| crystal | case | theory | remark | Hf 4f7/2 binding energy (referenced to the vacuum level of the adsorbate-free surface, calibrated to one measured line) [eV] |
|---|---|---|---|---|
| fluorinated monoclinic HfO2(001) surface with 7.6 bridging F atoms per nm² | surface Hf atom (bonded to 4 O and 2 F, and to N of the adsorbate; 1.0 Å below the adsorbate-free surface's top heavy atom) beside intact adsorbed NH3, areal coverage of 0.95 per square nanometer | PBEsol ΔSCF on r²SCAN+rVV10 geometries | its lab check passed, but had no case like this; one of several forms of this termination; the surface is metastable, as it has a lower form; its calibration, in a metal, may not carry over; less sure for a transition metal in a compound | 22.21 |